Computed values

Sm-Pd-Hg compound SmPdHg [P-62m] by r2SCAN+rVV10 -> G-modulus 28 GPa, Young's modulus (Y) 78 GPa
AlNbO4 [P2/c] by DFT (r2SCAN) -> enthalpy of formation -3.1 eV/atom
BBaS3 [P2_1/c] by G0W0 with the Bethe-Salpeter equation (from r2SCAN) -> G0W0-BSE energy of the first direct exciton 3.30 eV, calculated excitonic binding energy entering the optical bandgap 1.23 eV
Sn4S5 [I4/m] by r2SCAN+rVV10 -> enthalpy of formation -0.4 eV/atom
α-zinc dichloride by Meep, on r2SCAN with the gap of HSE06 -> flat-lens zone efficiency at λ = 532 nm 14.1 %
thallium scandium chromium oxide TlScCr2O8 [P-3m1] by r2SCAN+U -> G-modulus 20 GPa, Young's modulus (Y) 52 GPa
ferric titanate [Cmc2_1] by DFT (r2SCAN) -> net magnetization 0.0 μ_B/atom
AsSbSe3 [Pnma] by AMSET (on r2SCAN's bands) -> electron mobility in the photodiode 191.9 cm²/(V s), mobility μ_p of holes in the photodiode material 39.5 cm²/(V s)
rubidium silver vanadium sulfide Rb2AgVS4 [Fddd] by hybrid DFT (HSE06) -> calculated E_g^dir 2.50 eV
SiSe [Cmc21] by r2SCANh, of the electrons alone, at long wavelengths -> birefringence magnitude 0.542, refractive index 2.543
Mg2CdTe3 [Cc], (010) surface by DFT (r2SCAN) -> VBM depth below vacuum 6.0 eV
barium digermanate [Cmce] by AMSET without the carriers' screening of phonons (r2SCAN's bands fitted to HSE06's, with spin-orbit coupling) -> AMSET electron drift mobility at T = 900 K 10 cm²/(V s), maximum n-type power factor at 900 K (AMSET) 2.2 μW/(cm K²), AMSET thermopower at n = 10¹⁹ cm⁻³ and T = 900 K -290 μV/K, maximum figure of merit zT under electron doping at 900 K using an assumed lattice thermal conductivity 0.17, AMSET-calculated n-type mobility at 900 K along the axis with the second-highest mobility 11 cm²/(V s), polar optical phonon scattering rate of electrons in the pure crystal at 900 K 490.1 per ps